Within r2SCAN, N substituting for C in a sheet of C (1 in 32) (remark: doubtful: the moment doesn't fit the electron count, so bands are partly filled on this k-mesh) is found to have a total spin moment per cell of 0.556 Bohr magnetons and a maximum atom-resolved spin moment of 0.072 Bohr magnetons.
Within AM05, a neutral Na interstitial in rock-salt NaF in Fm-3m (32-atom cell) (remark: doubtful) is found to have a total spin moment per cell of 0.346 Bohr magnetons and a maximum atom-resolved spin moment of 0.012 Bohr magnetons.
Nitrogen on the oxygen site (N_{O}) (site 1 of 2) in Ti₃NiO₆ in R3, No. 146 (8.33% N substitution) was studied in optB88-vdW, where its total spin moment per cell equals 1 Bohr magnetons and its maximum atom-resolved spin moment equals 1.081 Bohr magnetons.
Within PBE, gallium on the germanium site (Ga_{Ge}) (next to 2 S and 2 Se) in ordered GeS₀.₅Se₁.₅ in C2, No. 5 (on 1 of 12 sublattice sites) (remark: doubtful: the moment doesn't fit the electron count, so bands are partly filled on this k-mesh) is found to have a total spin moment per cell of 0.751 Bohr magnetons and a maximum atom-resolved spin moment of 0.141 Bohr magnetons.